CaMg$_2$As$_2$ (calcium magnesium arsenide) [P$\bar{3}$m1]; r²SCAN; m$_e$*: 0.38 mₑ
HfZrS$_2$Se$_2$ [Cm], +1.5% [001] uniaxial strain; PBE+D3(BJ); m$_e$*: 0.49 mₑ
LiCuO (lithium copper oxide) [I4/mmm], +3.38% shear deformation between [110] and [001]; PBEsol+D3(BJ); m$_e$*: 0.57 mₑ
YScO$_3$ (yttrium scandium oxide) [P6$_3$/mmc]; GGA-PBE; m$_e$*: 0.93 mₑ
PdSe2, sheet; WC; m$_e$*: 0.66 mₑ
Ga$_5$PAs$_4$ [R3m], biaxially strained by -1% in the (0001) plane; GGA-PBE; m$_e$*: 0.03 mₑ
SnWO$_5$ (tin tungsten oxide) [I4mm]; GGA-PBEsol; m$_e$*: 0.99 mₑ
Ta$_3$NbO$_{10}$ (tantalum niobium oxide) [Pm], biaxially strained by +1.2% in the (001) plane; DFT-LDA; m$_e$*: 0.70 mₑ